First-principles data

PaPuO4 (protactinium plutonium oxide) [R-3m]; r²SCAN; me* (DOS): 4.9 m₀; effective density of states for electrons at room temperature: 2.7e+20 cm⁻³; energy separation to the next conduction band of the same spin: 0.02 eV; hole effective mass: 5.5 m₀; hole DOS mass mdh: 8.3 m₀; effective valence band density of states (300 K): 6e+20 cm⁻³
YSb2 (yttrium antimonide) [Pnma]; r2SCAN+rVV10; electric field gradient (EFG) Vzz at yttrium nuclei: 1.26 ×10²¹ V/m²; Y-site field-gradient asymmetry parameter: 0.17
ErFe2Ge2 (erbium iron germanide) [I4/mmm]; r²SCAN; average volume per atom: 16.4 Å3/atom
ZrFeGe2 (zirconium iron germanide) [P4/nmm]; r²SCAN; logarithmic volume derivative of the magnetic moment: 0.57; bulk modulus: 125 GPa
YTe (yttrium telluride) [P63/mmc]; r2SCAN+rVV10; real permittivity ε′ at 633 nm: -5.2; imaginary part of the dielectric constant at a wavelength of 633 nm: 5.4
Y5SiTe5 [C2/m]; r2SCAN+rVV10; bulk modulus B0: 54 GPa
Y4Te7 (yttrium telluride) [P-42m]; r2SCAN+rVV10; nearest-neighbour spacing d(Te–Te): 3.05 angstrom; nearest-neighbour Y–Te distance: 3.17 angstrom
Ca4Se3Cl2 [C2/m]; HSE06; calculated Eg (direct): 4.03 eV; calculated Eg^SOC: 3.57 eV